SevenNet-l3i5 (machine-learned potential) predicts that a neutral Ta vacancy (V(Ta)) in Al₂TaNbO₈ [Pnc2] (48-atom supercell, referenced to the pure elements) has a defect formation enthalpy ΔHf of 17.4 eV. DFT (LDA) gives zircon-type YAsO4 [I41/amd] a formation energy per atom of -2.6 eV atom⁻¹. DFT-PBEsol gives N on the C site (N(C)) (site 1 of 2) in TaC [P6₃mc] (substitution level 1/16) an electronic density of states near the Fermi level (within about 0.4 eV) of 0.377 states/eV per atom. DFT-PBE predicts that a NaBiS₂(11-20) slab [R-3m] (t_film = 8.1 Å) has a CBM depth below vacuum of 3.0 eV.